Calculated properties

1. 1T-HfSe2, +1.5% biaxial strain in the (0001) plane: r²SCAN+D3(BJ) unit cell dimension a 3.800 angstrom, lattice parameter c 6.157 angstrom, mass per unit volume 7.256 g/cm^3, mean nearest-neighbour distance 2.674 angstrom, minimum first-shell coordination distance d_min of Hf 2.674 angstrom, longest Hf–X distance (X = first-shell neighbor) 2.674 angstrom [observed: unstrained HfSe2 (P-3m1): a = 3.75, c = 6.16 Å (X-ray diffraction), density = 7.46 g/cm³]
2. Ag4SbSn in P4mm: DFT (r2SCAN) unit cell dimension a 4.248 angstrom, lattice parameter c 6.899 angstrom, mass per unit volume 8.962 g/cm^3, mean nearest-neighbour distance 2.843 angstrom, average distance from Ag to its 9 nearest neighbors 2.948 angstrom